We ran DFT (r2SCAN) on the Ca-Ag-Ga compound CaAg₃Ga₂ (P6/mmm) and found that its electrons per atom (filled shells, Ag 4d) is 9.8, its band centre from the Fermi level (filled shells, Ag 4d) is -5.33 eV, its electrons per atom (filled shells, Ga 4s) is 1.4, its band centre from the Fermi level (filled shells, Ga 4s) is -6.58 eV, its electrons per atom (filled shells, Ga 4p) is 2.7 and its band centre from the Fermi level (filled shells, Ga 4p) is -3.07 eV.